When AsB4P3 (space group #38) is calculated with DFT (LDA), the calculated VBM–CBM gap is 1.12 eV.
We ran DFT-r2SCAN on BeHg2PbTe4 (space group #160) and found that its calculated VBM–CBM gap is 0.34 eV.
We ran r2SCAN+SOC on Ti2CGe MAX phase (space group P63/mmc) and found that its calculated VBM–CBM gap is 0.00 eV. In experiments on it, the band gap is 0 eV (a metal, no gap).
When Bi2CaHfO6 (space group #146) is calculated with DFT-HSE06, the calculated VBM–CBM gap is 4.39 eV.